r2SCAN+U predicts that CaCrF5 (space group P21/c) has a mean Bader basin volume (Ca) of 11.7 Å³, a mean Bader basin volume (Cr) of 7.5 Å³ and a mean Bader basin volume (F) of 15.5 Å³.

r2SCAN+rVV10 gives Cs2Se5 (space group P212121) a mean Bader basin volume (Cs) of 36.7 Å³ and a mean Bader basin volume (Se) of 33.9 Å³.

r2SCAN+U predicts that Cs2Fe(SO4)2·6H2O (space group P21/c) has a mean Bader basin volume (Cs) of 36.6 Å³, a mean Bader basin volume (Fe) of 9.9 Å³, a mean Bader basin volume (H) of 1.7 Å³, a mean Bader basin volume (S) of 3.6 Å³ and a mean Bader basin volume (O) of 17.9 Å³.

r2SCAN meta-GGA predicts that YMgAu4Ga2 intermetallic (space group R-3m) has a mean Bader basin volume (Y) of 15.1 Å³, a mean Bader basin volume (Mg) of 5.3 Å³, a mean Bader basin volume (Au) of 24.6 Å³ and a mean Bader basin volume (Ga) of 15.1 Å³.

r2SCAN+rVV10 predicts that Rb2PoAt6 (space group I4/m) has a mean Bader basin volume (Rb) of 32.2 Å³, a mean Bader basin volume (Po) of 26.8 Å³ and a mean Bader basin volume (At) of 54.8 Å³.

r2SCAN+rVV10 predicts that the francium iron sulfide FrFe2S3 (space group Cmcm) has a mean Bader basin volume (Fr) of 40.2 Å³, a mean Bader basin volume (Fe) of 11.6 Å³ and a mean Bader basin volume (S) of 30.2 Å³.

r2SCAN+U+rVV10 predicts that the iron chloride Fe2Cl13 (space group P-1) has a mean Bader basin volume (Fe) of 11.3 Å³ and a mean Bader basin volume (Cl) of 29.7 Å³.

r2SCAN+rVV10 gives the cesium strontium uranium sulfide Cs3Sr2US6 (space group C2/m) a mean Bader basin volume (Cs) of 37.2 Å³, a mean Bader basin volume (Sr) of 19.2 Å³, a mean Bader basin volume (U) of 18.6 Å³ and a mean Bader basin volume (S) of 34.3 Å³.

r2SCAN meta-GGA gives K4Mg3H10 (space group I4/mmm) a mean Bader basin volume (K) of 20.2 Å³, a mean Bader basin volume (Mg) of 6.1 Å³ and a mean Bader basin volume (H) of 13.7 Å³.

r2SCAN meta-GGA gives LaAg2PuO2Se2 (space group P4mm) a mean Bader basin volume (Ag) of 18.9 Å³, a mean Bader basin volume (La) of 19.5 Å³, a mean Bader basin volume (Pu) of 19.5 Å³, a mean Bader basin volume (O) of 12.7 Å³ and a mean Bader basin volume (Se) of 27.2 Å³.

r2SCAN meta-GGA gives TaAl14 intermetallic (space group P4_2/mnm) a mean Bader basin volume (Ta) of 24.5 Å³ and a mean Bader basin volume (Al) of 15.7 Å³.

r2SCAN meta-GGA predicts that Y3Pd4Sn4 intermetallic (space group Immm) has a mean Bader basin volume (Y) of 16.3 Å³, a mean Bader basin volume (Pd) of 22.8 Å³ and a mean Bader basin volume (Sn) of 25.0 Å³.

r2SCAN+rVV10 gives C5H6N4O5 (space group P2_1/c) a mean Bader basin volume (C) of 9.5 Å³, a mean Bader basin volume (H) of 3.9 Å³, a mean Bader basin volume (O) of 14.8 Å³ and a mean Bader basin volume (N) of 9.0 Å³.

r2SCAN meta-GGA gives RhPdAgSn (space group F-43m) a mean Bader basin volume (Rh) of 17.2 Å³, a mean Bader basin volume (Pd) of 16.5 Å³, a mean Bader basin volume (Ag) of 15.2 Å³ and a mean Bader basin volume (Sn) of 16.1 Å³.

r2SCAN meta-GGA gives V6MnGa5 intermetallic (space group Cmmm) a mean Bader basin volume (V) of 12.1 Å³, a mean Bader basin volume (Mn) of 14.2 Å³ and a mean Bader basin volume (Ga) of 16.6 Å³.

r2SCAN meta-GGA predicts that ZrTiIn2 intermetallic (space group P4/mmm) has a mean Bader basin volume (Zr) of 18.1 Å³, a mean Bader basin volume (Ti) of 14.5 Å³ and a mean Bader basin volume (In) of 25.0 Å³.

r2SCAN meta-GGA predicts that Ti2Pt2In intermetallic (space group P4/mbm) has a mean Bader basin volume (Ti) of 9.9 Å³, a mean Bader basin volume (Pt) of 22.8 Å³ and a mean Bader basin volume (In) of 20.1 Å³.

r2SCAN meta-GGA predicts that filled skutterudite Fe4ThP12 has a mean Bader basin volume (Th) of 18.5 Å³, a mean Bader basin volume (Fe) of 9.9 Å³ and a mean Bader basin volume (P) of 14.8 Å³.

r2SCAN meta-GGA predicts that Y2S6O21 (space group P-1) has a mean Bader basin volume (Y) of 12.2 Å³, a mean Bader basin volume (S) of 3.6 Å³ and a mean Bader basin volume (O) of 15.3 Å³.

r2SCAN meta-GGA predicts that Mn2S3 (manganese(III) sulfide) (space group P-31c) has a mean Bader basin volume (Mn) of 9.9 Å³ and a mean Bader basin volume (S) of 24.0 Å³.

r2SCAN meta-GGA gives NbV14W intermetallic (space group Cmmm) a mean Bader basin volume (Nb) of 17.1 Å³, a mean Bader basin volume (V) of 13.2 Å³ and a mean Bader basin volume (W) of 21.6 Å³.

r2SCAN+rVV10 gives C17H18O4 (space group Cc) a mean Bader basin volume (C) of 10.0 Å³, a mean Bader basin volume (H) of 6.4 Å³ and a mean Bader basin volume (O) of 14.8 Å³.

r2SCAN meta-GGA predicts that the calcium nickel aluminum germanide Ca2Ni4AlGe3 (space group P-4m2) has a mean Bader basin volume (Ca) of 12.9 Å³, a mean Bader basin volume (Ni) of 17.0 Å³, a mean Bader basin volume (Al) of 9.1 Å³ and a mean Bader basin volume (Ge) of 19.3 Å³.

r2SCAN meta-GGA predicts that MnZn6 intermetallic (space group Fm-3m) has a mean Bader basin volume (Mn) of 12.7 Å³ and a mean Bader basin volume (Zn) of 15.4 Å³.